First-principles data

Calculations on PaLaCa2N4 (P2/m) with r2SCAN meta-GGA yield an electron effective mass m* of 0.59 mₑ. With r2SCAN meta-GGA, we obtain for HfY2O5 (Cmcm) an electron effective mass m* of 0.54 mₑ. With r2SCAN+U, we obtain for SnMn2PbO8 (Cmmm) an electron effective mass m* of 0.40 mₑ. With r2SCAN+rVV10, we obtain for Fr2Se2O5 (Cm) an electron effective mass m* of 2.50 mₑ. Calculations on CoRbCs2H6 (Fm-3m) with r2SCAN meta-GGA yield an electron effective mass m* of 1.00 mₑ. Calculations on Ba2GeS3F2 (Pnma) with r2SCAN meta-GGA yield an electron effective mass m* of 2.10 mₑ. Calculations on VCs2Br2Cl4 (I4/mmm) with r2SCAN+U+rVV10 yield an electron effective mass m* of 3.60 mₑ. With r2SCAN meta-GGA, we obtain for Au4KCs3 (Pmmm) an electron effective mass m* of 0.30 mₑ. With r2SCAN meta-GGA, we obtain for Fe2Si3 (Pbcn) an electron effective mass m* of 2.30 mₑ. With r2SCAN meta-GGA, we obtain for K2Li3GaO4 (P21/c) an electron effective mass m* of 0.50 mₑ. Calculations on CH3N2ORb (Pbca) with r2SCAN+rVV10 yield an electron effective mass m* of 0.67 mₑ. With r2SCAN+rVV10, we obtain for K2CuTaS4 (Fddd) an electron effective mass m* of 2.10 mₑ. With r2SCAN+rVV10, we obtain for C4H4ClNOS (P21/c) an electron effective mass m* of 4.10 mₑ. Calculations on Ba8Zr3Sb4O24 (I4/mmm) with r2SCAN meta-GGA yield an electron effective mass m* of 0.59 mₑ. Calculations on Rh2CeO5 (Pnma) with r2SCAN meta-GGA yield an electron effective mass m* of 26.00 mₑ. With r2SCAN meta-GGA, we obtain for HoSbO4 (P21/c) an electron effective mass m* of 0.51 mₑ.